{"formula": "gas-phase reaction TaF5(PMe3) → TaF5 + PMe3", "xc": "a collision-limit estimate on CCSD(T)//PBE0-D3(BJ)", "remark": "not checked against measurements", "common logarithm of an upper bound on the high-pressure-limit rate constant in s⁻¹ at 200 °C": 4.0, "common logarithm of an upper bound on the high-pressure-limit rate constant in s⁻¹ at 300 °C": 6.3, "common logarithm of an upper bound on the high-pressure-limit rate constant in s⁻¹ at 400 °C": 7.9}
{"formula": "gas-phase reaction Fe(mmp)2 → Fe(mmp) + mmp", "case": "mmp: 1-methoxy-2-methyl-2-propoxo", "xc": "a collision-limit estimate on ωB97M-V//PBE0-D3(BJ)", "remark": "not checked against measurements", "common logarithm of an upper bound on the high-pressure-limit rate constant in s⁻¹ at 200 °C": -30.0, "common logarithm of an upper bound on the high-pressure-limit rate constant in s⁻¹ at 300 °C": -21.1, "common logarithm of an upper bound on the high-pressure-limit rate constant in s⁻¹ at 400 °C": -14.8}
{"formula": "the gas-phase reaction W(NtBu)2Me2 → W(NtBu)2Me + Me", "xc": "a collision-limit estimate on ωB97M(2)//PBE0-D3(BJ)", "remark": "not checked against measurements", "common logarithm of an upper bound on the high-pressure-limit rate constant in s⁻¹ at 200 °C": -18.1, "common logarithm of an upper bound on the high-pressure-limit rate constant in s⁻¹ at 300 °C": -11.7, "common logarithm of an upper bound on the high-pressure-limit rate constant in s⁻¹ at 400 °C": -7.2}
{"formula": "the gas-phase reaction TiCl4(NH2Me) → TiCl4 + MeNH2", "xc": "a collision-limit estimate on ωB97M-V//PBE0-D3(BJ)", "remark": "not checked against measurements", "common logarithm of an upper bound on the high-pressure-limit rate constant in s⁻¹ at 200 °C": 9.2, "common logarithm of an upper bound on the high-pressure-limit rate constant in s⁻¹ at 300 °C": 10.7, "common logarithm of an upper bound on the high-pressure-limit rate constant in s⁻¹ at 400 °C": 11.8}
{"formula": "the gas-phase reaction AlBr3(SMe2) → AlBr3 + Me2S", "xc": "a collision-limit estimate on PBE0-D3(BJ)", "remark": "not checked against measurements", "common logarithm of an upper bound on the high-pressure-limit rate constant in s⁻¹ at 200 °C": 4.1, "common logarithm of an upper bound on the high-pressure-limit rate constant in s⁻¹ at 300 °C": 6.6, "common logarithm of an upper bound on the high-pressure-limit rate constant in s⁻¹ at 400 °C": 8.3}
{"formula": "gas-phase reaction W(C2Me2)(CO)5 → W(C2Me2)(CO)4 + CO", "case": "C2Me2: 2-butyne", "xc": "a collision-limit estimate on r2SCAN-D4//PBE0-D3(BJ)", "remark": "not checked against measurements", "common logarithm of an upper bound on the high-pressure-limit rate constant in s⁻¹ at 200 °C": 6.9, "common logarithm of an upper bound on the high-pressure-limit rate constant in s⁻¹ at 300 °C": 8.7, "common logarithm of an upper bound on the high-pressure-limit rate constant in s⁻¹ at 400 °C": 9.9}
{"formula": "gas-phase reaction Fe(CO)4(PF3) → Fe(CO)3(PF3) + CO", "xc": "a collision-limit estimate on ωB97M(2)//PBE0-D3(BJ)", "remark": "not checked against measurements; far from the other functionals", "common logarithm of an upper bound on the high-pressure-limit rate constant in s⁻¹ at 200 °C": -10.0, "common logarithm of an upper bound on the high-pressure-limit rate constant in s⁻¹ at 300 °C": -4.9, "common logarithm of an upper bound on the high-pressure-limit rate constant in s⁻¹ at 400 °C": -1.4}
{"formula": "gas-phase reaction [AlCl2(OtBu)]2 → 2 AlCl2(OtBu)", "xc": "a collision-limit estimate on PBE0-D3(BJ)", "remark": "not checked against measurements", "common logarithm of an upper bound on the high-pressure-limit rate constant in s⁻¹ at 200 °C": -13.2, "common logarithm of an upper bound on the high-pressure-limit rate constant in s⁻¹ at 300 °C": -7.2, "common logarithm of an upper bound on the high-pressure-limit rate constant in s⁻¹ at 400 °C": -3.0}
{"formula": "gas-phase reaction SiH3(Me-amd) → SiH2(Me-amd) + H", "case": "Me-amd: N,N'-dimethylacetamidinato", "xc": "a collision-limit estimate on ωB97M-V//PBE0-D3(BJ)", "remark": "not checked against measurements", "common logarithm of an upper bound on the high-pressure-limit rate constant in s⁻¹ at 200 °C": -25.4, "common logarithm of an upper bound on the high-pressure-limit rate constant in s⁻¹ at 300 °C": -17.9, "common logarithm of an upper bound on the high-pressure-limit rate constant in s⁻¹ at 400 °C": -12.7}
{"formula": "gas-phase reaction ZrBr(NMe2)3 → ZrBr(NMe2)2 + NMe2", "xc": "a collision-limit estimate on ωB97M-V//PBE0-D3(BJ)", "remark": "not checked against measurements", "common logarithm of an upper bound on the high-pressure-limit rate constant in s⁻¹ at 200 °C": -21.5, "common logarithm of an upper bound on the high-pressure-limit rate constant in s⁻¹ at 300 °C": -14.2, "common logarithm of an upper bound on the high-pressure-limit rate constant in s⁻¹ at 400 °C": -9.1}
{"formula": "gas-phase reaction Mn(MeCp)(CO)3 → Mn(CO)3 + MeCp", "xc": "a collision-limit estimate on ωB97M(2)//PBE0-D3(BJ)", "remark": "not checked against measurements; far from the other functionals; a ground state's spin is unsure", "common logarithm of an upper bound on the high-pressure-limit rate constant in s⁻¹ at 200 °C": -48.2, "common logarithm of an upper bound on the high-pressure-limit rate constant in s⁻¹ at 300 °C": -35.9, "common logarithm of an upper bound on the high-pressure-limit rate constant in s⁻¹ at 400 °C": -27.2}
{"formula": "gas-phase reaction PMe2(iPr) → PMe2 + iPr", "xc": "a collision-limit estimate on PBE0-D3(BJ)", "remark": "not checked against measurements", "common logarithm of an upper bound on the high-pressure-limit rate constant in s⁻¹ at 200 °C": -9.8, "common logarithm of an upper bound on the high-pressure-limit rate constant in s⁻¹ at 300 °C": -4.6, "common logarithm of an upper bound on the high-pressure-limit rate constant in s⁻¹ at 400 °C": -0.9}
{"formula": "gas-phase reaction PdMe2(cod) → PdMe(cod) + Me", "case": "cod: 1,5-cyclooctadiene", "xc": "a collision-limit estimate on PBE0-D3(BJ)", "remark": "not checked against measurements", "common logarithm of an upper bound on the high-pressure-limit rate constant in s⁻¹ at 200 °C": -6.1, "common logarithm of an upper bound on the high-pressure-limit rate constant in s⁻¹ at 300 °C": -1.7, "common logarithm of an upper bound on the high-pressure-limit rate constant in s⁻¹ at 400 °C": 1.4}
{"formula": "gas-phase reaction SiEt(NMe2)3 → Si(NMe2)3 + Et", "xc": "a collision-limit estimate on ωB97M(2)//PBE0-D3(BJ)", "remark": "not checked against measurements", "common logarithm of an upper bound on the high-pressure-limit rate constant in s⁻¹ at 200 °C": -20.5, "common logarithm of an upper bound on the high-pressure-limit rate constant in s⁻¹ at 300 °C": -13.4, "common logarithm of an upper bound on the high-pressure-limit rate constant in s⁻¹ at 400 °C": -8.3}
{"formula": "the gas-phase reaction Hf(tBu)Cl3 → HfCl3 + tBu", "xc": "a collision-limit estimate on ωB97M-V//PBE0-D3(BJ)", "remark": "not checked against measurements", "common logarithm of an upper bound on the high-pressure-limit rate constant in s⁻¹ at 200 °C": -11.0, "common logarithm of an upper bound on the high-pressure-limit rate constant in s⁻¹ at 300 °C": -5.7, "common logarithm of an upper bound on the high-pressure-limit rate constant in s⁻¹ at 400 °C": -1.9}
{"formula": "the gas-phase reaction MgCpF → MgCp + F", "xc": "a collision-limit estimate on ωB97M(2)//PBE0-D3(BJ)", "remark": "not checked against measurements", "common logarithm of an upper bound on the high-pressure-limit rate constant in s⁻¹ at 200 °C": -46.6, "common logarithm of an upper bound on the high-pressure-limit rate constant in s⁻¹ at 300 °C": -35.5, "common logarithm of an upper bound on the high-pressure-limit rate constant in s⁻¹ at 400 °C": -27.7}
{"formula": "gas-phase reaction TiCl2(NMe2)2 → TiCl(NMe2)2 + Cl", "xc": "a collision-limit estimate on ωB97M-V//PBE0-D3(BJ)", "remark": "not checked against measurements", "common logarithm of an upper bound on the high-pressure-limit rate constant in s⁻¹ at 200 °C": -29.9, "common logarithm of an upper bound on the high-pressure-limit rate constant in s⁻¹ at 300 °C": -21.7, "common logarithm of an upper bound on the high-pressure-limit rate constant in s⁻¹ at 400 °C": -16.0}
{"formula": "the gas-phase reaction PCl2Br → PCl2 + Br", "xc": "a collision-limit estimate on CCSD(T)//PBE0-D3(BJ)", "remark": "not checked against measurements", "common logarithm of an upper bound on the high-pressure-limit rate constant in s⁻¹ at 200 °C": -11.1, "common logarithm of an upper bound on the high-pressure-limit rate constant in s⁻¹ at 300 °C": -6.3, "common logarithm of an upper bound on the high-pressure-limit rate constant in s⁻¹ at 400 °C": -3.0}
{"formula": "gas-phase reaction Sn(OH)4 → Sn(OH)3 + OH", "xc": "a collision-limit estimate on ωB97M-V//PBE0-D3(BJ)", "remark": "not checked against measurements", "common logarithm of an upper bound on the high-pressure-limit rate constant in s⁻¹ at 200 °C": -22.2, "common logarithm of an upper bound on the high-pressure-limit rate constant in s⁻¹ at 300 °C": -15.2, "common logarithm of an upper bound on the high-pressure-limit rate constant in s⁻¹ at 400 °C": -10.3}
{"formula": "gas-phase reaction TaCl2(OH)3 → TaCl(OH)3 + Cl", "xc": "a collision-limit estimate on r2SCAN-D4//PBE0-D3(BJ)", "remark": "not checked against measurements", "common logarithm of an upper bound on the high-pressure-limit rate constant in s⁻¹ at 200 °C": -29.2, "common logarithm of an upper bound on the high-pressure-limit rate constant in s⁻¹ at 300 °C": -21.0, "common logarithm of an upper bound on the high-pressure-limit rate constant in s⁻¹ at 400 °C": -15.3}
{"formula": "gas-phase reaction IrCp(CO)(thf) → IrCp(CO) + THF", "case": "thf: tetrahydrofuran", "xc": "a collision-limit estimate on ωB97M(2)//PBE0-D3(BJ)", "remark": "not checked against measurements; a ground state's spin is unsure", "common logarithm of an upper bound on the high-pressure-limit rate constant in s⁻¹ at 200 °C": 5.5, "common logarithm of an upper bound on the high-pressure-limit rate constant in s⁻¹ at 300 °C": 8.0, "common logarithm of an upper bound on the high-pressure-limit rate constant in s⁻¹ at 400 °C": 9.7}
{"formula": "gas-phase reaction Ti(NMe2)3(SMe) → Ti(NMe2)3 + SMe", "xc": "a collision-limit estimate on ωB97M(2)//PBE0-D3(BJ)", "remark": "not checked against measurements", "common logarithm of an upper bound on the high-pressure-limit rate constant in s⁻¹ at 200 °C": -19.1, "common logarithm of an upper bound on the high-pressure-limit rate constant in s⁻¹ at 300 °C": -12.6, "common logarithm of an upper bound on the high-pressure-limit rate constant in s⁻¹ at 400 °C": -7.9}
{"formula": "the gas-phase reaction V(NtBu)(OH)3 → V(NtBu)(OH)2 + OH", "xc": "a collision-limit estimate on CCSD(T)//PBE0-D3(BJ)", "remark": "not checked against measurements", "common logarithm of an upper bound on the high-pressure-limit rate constant in s⁻¹ at 200 °C": -25.0, "common logarithm of an upper bound on the high-pressure-limit rate constant in s⁻¹ at 300 °C": -17.3, "common logarithm of an upper bound on the high-pressure-limit rate constant in s⁻¹ at 400 °C": -11.8}
{"formula": "gas-phase reaction Ag(hfac)(C2H4) → Ag(hfac) + C2H4", "case": "hfac: hexafluoroacetylacetonato", "xc": "a collision-limit estimate on ωB97M(2)//PBE0-D3(BJ)", "remark": "not checked against measurements", "common logarithm of an upper bound on the high-pressure-limit rate constant in s⁻¹ at 200 °C": 5.4, "common logarithm of an upper bound on the high-pressure-limit rate constant in s⁻¹ at 300 °C": 7.7, "common logarithm of an upper bound on the high-pressure-limit rate constant in s⁻¹ at 400 °C": 9.2}